Relaxed structures from a DFT study of the reaction SiH3* → SiH2* + H* (decomposition of an adsorbed fragment; the group's H moves to a surface N atom that is two bonds from its site, and its Si atom bonds to a surface In atom that is three or more bonds from its site) at two bonded surface atoms (In-H and N-SiH3) on otherwise clean InN(10-10)

They can include metastable forms and reference structures, such as a clean host or a free molecule. Learned potentials proposed many of the starting structures, and made any amorphous part.

A slab (H20In48N48Si), relaxed in r2SCAN+rVV10 with the first 48 atoms held:
117
Lattice="14.1508 0 0 0 11.4112 0 0 0 25" pbc="T T F"
H 0 5.147 6
H 3.538 5.147 6
H 7.075 5.147 6
H 10.613 5.147 6
H 0 10.852 6
H 3.538 10.852 6
H 7.075 10.852 6
H 10.613 10.852 6
H 0 2.487 6.701
H 3.538 2.487 6.701
H 7.075 2.487 6.701
H 10.613 2.487 6.701
H 0 8.193 6.701
H 3.538 8.193 6.701
H 7.075 8.193 6.701
H 10.613 8.193 6.701
In 0 0 7.658
In 3.538 0 7.658
In 7.075 0 7.658
In 10.613 0 7.658
N 0 2.165 7.658
N 3.538 2.165 7.658
N 7.075 2.165 7.658
N 10.613 2.165 7.658
In 0 5.706 7.658
In 3.538 5.706 7.658
In 7.075 5.706 7.658
In 10.613 5.706 7.658
N 0 7.87 7.658
N 3.538 7.87 7.658
N 7.075 7.87 7.658
N 10.613 7.87 7.658
In 1.769 2.853 8.68
In 5.307 2.853 8.68
In 8.844 2.853 8.68
In 12.382 2.853 8.68
N 1.769 5.018 8.68
N 5.307 5.018 8.68
N 8.844 5.018 8.68
N 12.382 5.018 8.68
In 1.769 8.558 8.68
In 5.307 8.558 8.68
In 8.844 8.558 8.68
In 12.382 8.558 8.68
N 1.769 10.723 8.68
N 5.307 10.723 8.68
N 8.844 10.723 8.68
N 12.382 10.723 8.68
N 1.784 2.141 10.711
N 5.307 2.124 10.691
N 8.829 2.141 10.711
N 12.382 2.133 10.706
In 1.767 5.654 10.732
In 5.307 5.672 10.715
In 8.846 5.654 10.732
In 12.382 5.653 10.741
N 1.776 7.834 10.704
N 5.307 7.845 10.703
N 8.837 7.834 10.704
N 12.382 7.833 10.704
In 1.769 11.371 10.735
In 5.307 11.361 10.734
In 8.844 11.371 10.735
In 12.382 11.362 10.737
In 0.007 2.845 11.697
In 3.57 2.822 11.735
In 7.043 2.822 11.735
In 10.606 2.844 11.697
N 3.556 4.983 11.746
N 7.057 4.983 11.746
In 0.003 8.548 11.695
In 10.61 8.548 11.695
In 3.543 8.568 11.702
In 7.07 8.569 11.702
N 0.005 5 11.773
N 10.609 5 11.773
N 0.001 10.702 11.762
N 3.536 10.719 11.767
N 7.077 10.719 11.767
N 10.612 10.703 11.762
N 0.004 2.115 13.782
N 10.609 2.115 13.782
N 3.596 2.159 13.806
N 7.017 2.159 13.807
In 3.489 5.656 13.791
In 7.124 5.656 13.791
N 0.006 7.817 13.782
N 3.543 7.806 13.765
N 7.07 7.806 13.765
N 10.607 7.817 13.782
In 0.005 5.661 13.894
In 10.608 5.661 13.893
In 0.001 11.369 13.878
In 3.554 11.395 13.884
In 7.06 11.395 13.885
In 10.612 11.369 13.877
In 1.789 2.972 14.544
In 8.824 2.972 14.545
In 12.382 2.994 14.545
In 1.782 8.711 14.533
In 8.831 8.71 14.533
In 12.382 8.7 14.541
In 5.307 8.67 14.618
N 1.785 5.001 14.822
N 5.306 5.034 14.846
N 8.828 5.002 14.822
N 12.382 5.015 14.827
N 1.777 10.73 14.806
N 5.307 10.703 14.811
N 8.836 10.73 14.807
N 12.382 10.721 14.816
In 5.307 2.784 14.981
H 5.309 7.28 16.295
Si 5.306 5.733 16.415
H 5.306 2.449 16.679
H 4.082 5.469 17.208
H 6.529 5.467 17.21

A slab (H20In48N48Si), relaxed in r2SCAN+rVV10 with the first 48 atoms held:
117
Lattice="14.1508 0 0 0 11.4112 0 0 0 25" pbc="T T F"
H 0 5.147 6
H 3.538 5.147 6
H 7.075 5.147 6
H 10.613 5.147 6
H 0 10.852 6
H 3.538 10.852 6
H 7.075 10.852 6
H 10.613 10.852 6
H 0 2.487 6.701
H 3.538 2.487 6.701
H 7.075 2.487 6.701
H 10.613 2.487 6.701
H 0 8.193 6.701
H 3.538 8.193 6.701
H 7.075 8.193 6.701
H 10.613 8.193 6.701
In 0 0 7.658
In 3.538 0 7.658
In 7.075 0 7.658
In 10.613 0 7.658
N 0 2.165 7.658
N 3.538 2.165 7.658
N 7.075 2.165 7.658
N 10.613 2.165 7.658
In 0 5.706 7.658
In 3.538 5.706 7.658
In 7.075 5.706 7.658
In 10.613 5.706 7.658
N 0 7.87 7.658
N 3.538 7.87 7.658
N 7.075 7.87 7.658
N 10.613 7.87 7.658
In 1.769 2.853 8.68
In 5.307 2.853 8.68
In 8.844 2.853 8.68
In 12.382 2.853 8.68
N 1.769 5.018 8.68
N 5.307 5.018 8.68
N 8.844 5.018 8.68
N 12.382 5.018 8.68
In 1.769 8.558 8.68
In 5.307 8.558 8.68
In 8.844 8.558 8.68
In 12.382 8.558 8.68
N 1.769 10.723 8.68
N 5.307 10.723 8.68
N 8.844 10.723 8.68
N 12.382 10.723 8.68
N 1.784 2.148 10.717
N 5.276 2.126 10.687
N 8.85 2.143 10.708
N 12.373 2.142 10.712
In 5.254 5.683 10.684
In 8.902 5.679 10.687
N 1.776 7.828 10.713
N 5.301 7.849 10.712
N 8.853 7.847 10.707
N 12.379 7.825 10.716
In 1.768 11.368 10.735
In 5.28 11.366 10.723
In 8.871 11.379 10.724
In 12.38 11.363 10.736
In 12.372 5.65 10.765
In 1.783 5.656 10.759
N 7.075 4.926 11.551
In 7.082 8.633 11.644
In 0.001 2.827 11.71
In 3.557 2.846 11.743
In 7.041 2.771 11.693
In 10.61 2.849 11.721
In 0.003 8.543 11.72
In 3.532 8.539 11.737
In 10.619 8.547 11.733
N 7.078 10.764 11.737
N 0.015 4.991 11.812
N 3.531 10.696 11.777
N 10.617 10.706 11.786
N 14.149 10.701 11.763
N 3.572 5.015 11.881
N 10.574 5.014 11.883
In 7.083 5.775 13.421
N 7.086 7.873 13.71
N 7 2.15 13.772
N 14.121 2.128 13.804
N 3.601 2.198 13.812
N 10.59 2.164 13.827
N 0.021 7.817 13.829
N 10.576 7.813 13.844
In 7.075 11.401 13.848
In 3.554 0.005 13.863
In 14.101 5.673 13.876
N 3.568 7.775 13.856
In 10.617 11.39 13.89
In 14.128 11.362 13.867
In 3.718 5.638 13.962
In 10.556 5.682 13.999
In 8.777 2.901 14.566
In 1.792 8.734 14.602
In 5.327 8.737 14.563
In 12.379 8.685 14.618
In 8.826 8.758 14.587
In 1.776 2.784 14.65
In 12.372 2.984 14.651
N 1.834 4.934 14.841
N 12.374 10.721 14.831
N 1.777 10.776 14.802
N 5.317 10.753 14.797
N 8.831 10.785 14.832
N 5.668 4.996 14.927
N 12.351 5.028 14.909
In 5.325 2.756 14.994
N 8.511 5 14.951
H 1.782 5.222 15.821
Si 7.065 5.208 16.001
H 7.1 6.571 16.617
H 5.203 2.338 16.664
H 7.072 4.206 17.101
